Computed values

* Pb(C4H10NS)2 molecular crystal, where C4H10NS is SMILES CN(C)CC[S-], molecular crystal, space group P212121, 4 formula units per primitive cell: r²SCAN+rVV10//rev-vdW-DF2 (remark: the same calculation in rev-vdW-DF2 missed its lab check on differences between like compounds; melting and decomposition are ignored) log10 of the 25 °C saturation vapor pressure in Pa -6.2, log10 of the 125 °C saturation vapor pressure in Pa -0.5, log10 of the 175 °C saturation vapor pressure in Pa 1.3, log10 of the 225 °C saturation vapor pressure in Pa 2.8, sublimation temperature T_sub at a vapour pressure of 1 mmHg 473 K